Simulation summary

[harmonic transition-state theory on rev-vdW-DF2] reaction CH3C(CH2)CH2* → tmm* + H* on Al/Cu-terminated η2-CuAl(001) (axes b < c < a), tmm: trimethylenemethane (remark: this method missed its lab check on barriers; the barrier may be too low, as DFT didn't follow the whole path): 200 °C forward rate constant, log10(k/s⁻¹) = 4.6, 300 °C forward rate constant, log10(k/s⁻¹) = 6.0, 400 °C forward rate constant, log10(k/s⁻¹) = 6.9, log10 of the site-normalized backward rate constant in s⁻¹ at unit coverages, 300 °C = 3.3
[rev-vdW-DF2//r²SCAN+rVV10] SiO2(0001) (α-quartz, bare, siloxane termination), reaction NH3 → NH2* + H* (dissociative adsorption), cell area 1.44 nm² (remark: not checked against measurements; another bond may react more easily; may be largely strain): final-state energy referenced to the separated reactants = 1.62 eV
[ωB97M-V/C-PCM//B3LYP-D4] F⁻ attack on a Ti(OH)F2-OTi(OH)3 cluster representing TiO2 with Ti–O bond rupture in aqueous medium, 3 additional explicit water molecules, 1 M etchant, pathway in which the metal first binds the incoming group (remark: this method missed its lab check; no saddle was found, so a constrained structure stands in for it; includes the metal's uptake of water; the metal may hold too few waters; forms with a further bridge, which can be much lower, were left out): ΔG(TS3, Ti–O cleavage) vs. separated reactants at 25 °C = -30.0 kJ/mol
[PBE0-D3(BJ)//ωB97X-D3(BJ)] reactant complex of the gas-phase ligand exchange AlH(CH3)2 + Si(CH3)3(N(CH3)2) → AlH(N(CH3)2)(CH3) + Si(CH3)4, spin multiplicity 1 (remark: not checked against measurements): enthalpy minus the summed enthalpies of the isolated reactants, all at 298 K = -107.4 kJ/mol
[HSE06//r²SCAN+rVV10] AlN(0001), with OH on three in four of the top Al atoms and H2O on the rest, after adsorbing 4.0 HF per nm², removal of one surface atom as AlF3(g), 1.00 nm² cell (remark: not checked against measurements; a rebuilt layer, which a real surface needn't reach; an upper bound; the polar slab has an unscreened field; the starting surface has a lower form): removal energy at the easiest site found, with any ligands taken from the surface = 5.64 eV
[RPBE] a single Ni adatom at a close-packed step of Pt(100) (remark: the same calculation in r2SCAN+rVV10 missed its lab check on metal adatoms): Ead at the lower side of the step edge (isolated-atom reference, negative = stable) = -4.032 eV
[r²SCAN+rVV10//rev-vdW-DF2] reaction Ir(C2H4)2(Cp)* → Ir(C2H4)2* + (Cp)* on Ir(211) precovered with 5.5 H per nm², supercell area of 1.82 nm² (remark: the same calculation in rev-vdW-DF2 missed its lab check on clean surfaces' barriers; the barrier may be far too high, as the path may not begin at the reactant's lowest pose): TS energy vs. gas-phase reactant = -2.38 eV
[r²SCAN] substitutional Ni on the Cu sublattice at the Σ5 (310)/[001] STGB in θ-CuAl2, 1 solute atom per 0.91 nm² (remark: not checked against measurements): Rice-Wang change in work of separation per solute atom, solute at its most stable site on either fracture surface (negative if embrittling) = 0.02 eV, W_sep(segregated) − W_sep(clean), solute at the lowest-energy site on either fracture surface = 0.00 J/m2, solute segregation energy to the free surface of CuAl2, substitutional bulk reference, most favourable site on either fracture surface (negative favours segregation) = -0.02 eV